First-principles data

Calculations on gold indium antimonide (Au4InSb3) (Cmmm, No. 65) with BEEF-vdW yield a mean density of states in a window of roughly ±0.2 eV centred on EF of 0.506 states/eV per atom.
Calculations on intermetallic Cu5Al7 (Amm2, No. 38) with MACE-MPA-0 (machine-learned potential) yield an incompressibility of 102 GPa.
With PET-OMAD-S (machine-learned potential), we obtain for intermetallic Mg3Lu4Ga (P4/mmm, No. 123) an incompressibility of 52 GPa.
Calculations on intermetallic MoIr3Mn2 (C2/m, No. 12) with r²SCAN (remark: not the ground state; doubtful: a reported test of magnetic order or of stability may not show what is said of it) yield a largest single-site spin moment (m_max) of 3.135 μB.
With r²SCAN, we obtain for intermetallic Lu2NiIrAl4 (Amm2, No. 38) (biaxial ε∥ = +1.5%, (010) plane) a first-shell Ni bond distance (max.) of 3.010 Å and a (010) out-of-plane strain of -1.205 %.
With PET-OMat-S (machine-learned potential), we obtain for Fe5Si (P-3m1) an elastic tensor component C44 of 68.74 GPa, a Voigt-Reuss-Hill Poisson ratio ν_VRH of 0.293, an isotropic aggregate VP of 5.972 km/s, a vt (polycrystal) of 3.231 km/s and a Debye characteristic temperature from elastic data of 480.7 K.
With vdW-DF-C09, we obtain for ZrNb3Se8 (R-3m) (-1.2% biaxial strain in the (0001) plane) a calculated E_gap of 0.00 eV.
With GGA-PBEsol, we obtain for Pt2Zr2O (P4/mmm) a mean density of states in a window of roughly ±0.2 eV centred on EF of 0.686 states/eV per atom, a polycrystalline shear modulus in the Voigt-Reuss-Hill approximation of 57.31 GPa, a modulus of elasticity (Hill average) of 156.9 GPa, an elastic tensor component C11 of 331.7 GPa, an elastic tensor component C12 of 139.2 GPa and an elastic tensor component C13 of 132.5 GPa.
With mBEEF, we obtain for intermetallic TiCo4Ir (F-43m, No. 216) (remark: doubtful) a mean density of states in a window of roughly ±0.2 eV centred on EF of 0.903 states/eV per atom, a spin polarization near EF of -46.55 % and a largest single-site spin moment (m_max) of 1.765 μB.
With HSE, we obtain for intermetallic Zr4Ti4CuAg3 (I4mm, No. 107) an average volume per atom of 18.8 Å^3/atom.
Calculations on Y3Sb2Te (P-3m1, No. 164) with HSE yield an average volume per atom of 29.5 Å^3/atom.
Calculations on Ti3GaN2 (P63/mmc) with HSE yield an average volume per atom of 11.6 Å^3/atom.
Calculations on ruthenium nickel silicide (RuNiSi) (P4/nmm, No. 129) with PET-OMat-S (machine-learned potential) (remark: doubtful: the cell is unstable against strain in DFT) yield an elastic tensor component C11 of 206.1 GPa, an elastic tensor component C12 of 251.0 GPa, an elastic tensor component C13 of 183.9 GPa, an elastic tensor component C33 of 353.6 GPa and an elastic tensor component C44 of 77.09 GPa.
Calculations on LiNbRuSi (F-43m) with LDA yield an average volume per atom of 13.1 Å^3/atom.
With r2SCAN-L, we obtain for Zn3CdS2Se2 (R-3m, No. 166) a calculated E_gap of 0.00 eV.
Calculations on Ca3SiO5 (I4/mcm, No. 140) with LDA (remark: doubtful: it includes the strain energy of another functional's geometry) yield a formation energy of -3.43 eV/atom. Measurements on Ca3SiO5 (phase not stated) find a formation enthalpy of -2929.2 kJ/mol (single crystal, 298 K).
Calculations on SrCdSSe (R3m, No. 160) with LDA+U yield a harmonic average of the effective mass of holes over crystal directions of 0.463 mₑ.
With HSE12, we obtain for Ga4NP2As (Cm, No. 8) (ε_[001] = -3%, uniaxial) a calculated minimum direct band gap of 0.910 eV.
With LDA, we obtain for strontium scandium silver oxide (Sr2ScAgO6) (Fm-3m, No. 225) (remark: doubtful) an electron band mass of 0.45 mₑ.
Calculations on NbMo3 (Immm) with r²SCAN yield an average volume per atom of 16.2 Å^3/atom.
With r²SCAN, we obtain for RuAu3Al4 (P4/mmm) a formation energy of -0.37 eV/atom.
With GGA-PBEsol, we obtain for MnFe3Al4 (P4/mmm) an incompressibility of 178 GPa.
Calculations on HgCN2 (P2_1/c, No. 14) (biaxial ε∥ = -1.5%, (001) plane) with DD-r2SCANH yield a calculated minimum direct band gap of 3.855 eV and an optical transition energy (median) of 8.351 eV.
With r²SCAN, we obtain for magnesium zirconium nickel germanide (Mg2ZrNi4Ge) (P4/mmm, No. 123) a D_calc of 6.689 g/cm³, an average distance from each atom to its closest neighbor of 2.588 Å, an a-axis length of 4.250 Å, a unit cell dimension c of 6.148 Å and a Ni-site bond length averaged over the 14 nearest neighbours of 2.797 Å.